First-principles data

CaHg, (110)-oriented film, thickness of about 10 Å, with substitution of the outermost Hg by Cd / r²SCAN / E_vac − EF 3.30 eV
La4Sn3 (I-43d, #220), calcium-on-lanthanum substitution, 12.5% Ca doping / HSE06 / DOS near EF (about ±0.4 eV) 0.531 states/eV per atom
Ti5Al11 (P4mm), Pb substituting for Al (site 7 of 7), 1 in 22 / HSE06 / DOS near EF (about ±0.4 eV) 0.317 states/eV per atom
CuCoNiS4 (Imma), neutral Cu-on-Ni antisite, 28-atom cell / HSEsol / DOS near EF (about ±0.4 eV) 0.245 states/eV per atom
Ta2WMn, (100)-oriented film, ~9 Å slab cut parallel to {110} of the cubic parent structure, with Fe occupying the outermost Mn sites / PBEsol / DOS near EF (about ±0.2 eV) 0.839 states/eV per atom
Zr4Mo4Si3Ge (Pm, #6) / MACE-MPA-0 (machine-learned potential) / enthalpy of formation -0.71 eV/atom
A-Gd2O3 (0001) surface, 11.7 Å thick film / rigid-ion Morse (force field) / specific surface energy 0.55 J m-2
BaGa2Al4 (Cmmm), (110) surface, 8.6 Å film / PBEsol / specific surface energy 0.78 J m-2
NbRhNi2 (100) surface (Pmmn, #59), 8.5 Å thick film / HSE06 (remark: doubtful: it includes the strain energy of another functional's geometry) / specific surface energy 2.38 J m-2
AuNiBi (F-43m, #216), silver-on-nickel substitution, site fraction 1/8 / r²SCAN / DOS near EF (about ±0.4 eV) 0.463 states/eV per atom
Hf2Mn3Ga (P6_3/mmc, #194) / PBEsol / volume 14.1 Å^3/atom
TiAgCuAl (P4mm, #99) / EAM (force field) / stiffness matrix element C44 47.85 GPa / Hill-averaged Poisson ratio 0.359 / longitudinal sound velocity vl (polycrystalline) 4.765 km/s / isotropic aggregate VS 2.234 km/s / elastic-constant Debye temperature TD 296.3 K
La2CoPtO6 (P21/c), neutral H interstitial, 40-atom cell, from the pure elements / r²SCAN+rVV10 (remark: doubtful: it includes the strain energy of another functional's geometry) / formation energy 1.18 eV
Zr6FeZn (C2/m, #12), neutral zinc antisite on the zirconium site (13-fold site), relative to the pure elements, supercell of 32 atoms / r²SCAN / formation energy 0.33 eV
Mg4IrZn (I4/mcm, #140), platinum-on-iridium substitution, site fraction 1/8 / r²SCAN / unit cell dimension a 6.446 angstrom / unit-cell parameter c 11.04 angstrom / ⟨d⟩ from the doped site to its 10 NNs 2.723 angstrom / volumetric strain based on volume per atom 0.241 %
VNbO4 (I4_1/a, #88) / HSE06 / total magnetic moment per atom 0.33 Bohr magnetons per atom